{"compound": "gaseous W(vinyl)F4", "system": "name: tetrafluoro(vinyl)tungsten", "method": "ωB97M-V//ωB97X-D3(BJ)", "remark": "not checked against measurements; a ground state's spin is unsure", "EA (adiabatic, to the rearranged anion) [eV]": 2.17}
{"compound": "gaseous ZrF3(NMe3)", "system": "name: trifluoro(trimethylamine)zirconium", "method": "ωB97M-V//ωB97X-D3(BJ)", "remark": "not checked against measurements", "adiabatic electron affinity [eV]": 0.32}
{"compound": "gaseous BH(NH2)", "system": "name: amidohydridoboron", "method": "CCSD(T)//ωB97X-D3(BJ)", "remark": "not checked against measurements; more diffuse functions might bind the anion more; the ion is at best metastable", "adiabatic electron affinity [eV]": -0.08, "VDE (anion) [eV]": 0.13}
{"compound": "gaseous NHMe", "system": "name: methylaminyl radical", "method": "PBE0-D3(BJ)//ωB97X-D3(BJ)", "remark": "this method's mean absolute error is over its lab check's limit", "adiabatic electron affinity [eV]": 0.27}
{"compound": "gaseous SnMe3(GeH3)", "system": "name: (germyl)trimethyltin", "method": "r2SCAN-D4//ωB97X-D3(BJ)", "remark": "not checked against measurements; the ion is at best metastable", "adiabatic electron affinity [eV]": 0.06, "VDE (anion) [eV]": 1.20}
{"compound": "gaseous Ru(C6H6)2", "system": "name: bis(benzene)ruthenium", "method": "ωB97M-V//ωB97X-D3(BJ)", "remark": "not checked against measurements; the ion is at best metastable; a dipole-bound anion wouldn't show in this basis", "EA (adiabatic, to the rearranged anion) [eV]": -0.23}
{"compound": "gaseous GeH3(OiPr)", "system": "name: isopropoxygermane", "method": "B2GP-PLYP-D3(BJ)//ωB97X-D3(BJ)", "remark": "not checked against measurements; the ion is at best metastable", "adiabatic electron affinity [eV]": -0.72, "VDE (anion) [eV]": 1.15}
{"compound": "gaseous (CH3)2CHNHC(CH3)NC(CH3)2", "method": "ωB97M-V//ωB97X-D3(BJ)", "remark": "not checked against measurements", "adiabatic electron affinity [eV]": 0.03}
{"compound": "gaseous Mo(NH3)", "system": "name: amminemolybdenum", "method": "ωB97M-V//ωB97X-D3(BJ)", "remark": "not checked against measurements; a ground state's spin is unsure; the ion is at best metastable", "adiabatic electron affinity [eV]": 0.32}
{"compound": "gaseous CrCl", "system": "name: chromium monochloride", "method": "PBE0-D3(BJ)//ωB97X-D3(BJ)", "remark": "not checked against measurements; a ground state's spin is unsure", "adiabatic electron affinity [eV]": 1.13, "VDE (anion) [eV]": 1.33}
{"compound": "gaseous HfI", "system": "name: hafnium monoiodide", "method": "r2SCAN-D4//ωB97X-D3(BJ)", "remark": "not checked against measurements", "adiabatic electron affinity [eV]": 1.01}
{"compound": "gaseous SnF3(NCMe)", "system": "name: (acetonitrile)trifluorotin", "method": "ωB97M-V//ωB97X-D3(BJ)", "remark": "not checked against measurements", "AEA (anion consists of loosely bound fragments) [eV]": 4.28}
{"compound": "gaseous NbCl4(AsH3)", "system": "name: (arsine)tetrachloroniobium", "method": "ωB97M-V//ωB97X-D3(BJ)", "remark": "not checked against measurements", "adiabatic electron affinity [eV]": 2.67}
{"compound": "gaseous TeO", "system": "name: tellurium monoxide", "method": "ωB97M-V//ωB97X-D3(BJ)", "adiabatic electron affinity [eV]": 1.74}
{"compound": "gaseous SiF3(OH)", "system": "name: trifluoro(hydroxy)silane", "method": "ωB97M-V//ωB97X-D3(BJ)", "remark": "not checked against measurements; the ion is at best metastable", "adiabatic electron affinity [eV]": -0.66, "VDE (anion) [eV]": 1.94}
{"compound": "gaseous Al(GeH3)Cl", "system": "name: chloro(germyl)aluminium", "method": "ωB97M-V//ωB97X-D3(BJ)", "remark": "not checked against measurements", "adiabatic electron affinity [eV]": 2.09}
{"compound": "gaseous Hf(CF3)(OMe)3", "system": "name: trimethoxo(trifluoromethyl)hafnium", "method": "B2GP-PLYP-D3(BJ)//ωB97X-D3(BJ)", "remark": "not checked against measurements; the ion is at best metastable; a dipole-bound anion wouldn't show in this basis", "adiabatic electron affinity [eV]": -0.08}
{"compound": "gaseous CF3CFCH", "method": "ωB97M-V//ωB97X-D3(BJ)", "remark": "not checked against measurements", "adiabatic electron affinity [eV]": 2.34}
{"compound": "gaseous GeH3(SMe)", "system": "name: (methanethiolato)germane", "method": "B2GP-PLYP-D3(BJ)//ωB97X-D3(BJ)", "remark": "not checked against measurements; the ion is at best metastable", "adiabatic electron affinity [eV]": -0.35, "VDE (anion) [eV]": 1.23}
{"compound": "gaseous TaI", "system": "name: tantalum monoiodide", "method": "PBE0-D3(BJ)//ωB97X-D3(BJ)", "remark": "not checked against measurements; includes a large, rough spin-orbit shift; a ground state's spin is unsure", "adiabatic electron affinity [eV]": 1.57}
{"compound": "gaseous CH3CH2SSCH2", "method": "ωB97M-V//ωB97X-D3(BJ)", "remark": "not checked against measurements", "adiabatic electron affinity [eV]": 1.50}
{"compound": "gaseous Pt(PMe3)", "system": "name: (trimethylphosphine)platinum", "method": "PBE0-D3(BJ)//ωB97X-D3(BJ)", "remark": "not checked against measurements; more diffuse functions might bind the anion more", "adiabatic electron affinity [eV]": 0.25, "VDE (anion) [eV]": 0.31}
{"compound": "gaseous CuCp(C2Me2)", "system": "name: (2-butyne)(cyclopentadienyl)copper", "method": "PBE0-D3(BJ)//ωB97X-D3(BJ)", "remark": "not checked against measurements; the ion is at best metastable; a dipole-bound anion wouldn't show in this basis", "adiabatic electron affinity [eV]": 0.06}
{"compound": "gaseous In(tBu)", "system": "name: (tert-butyl)indium", "method": "ωB97M-V//ωB97X-D3(BJ)", "remark": "not checked against measurements", "adiabatic electron affinity [eV]": 0.27}